Calculated properties

ScB5P6 (Amm2), cell parameters taken from AlB5P6 by LDA => density of states within about 0.4 eV of the Fermi level 0.177 states/eV per atom
HfMo2N3 (P-6m2) by PBEsol => density of states within about 0.4 eV of the Fermi level 0.411 states/eV per atom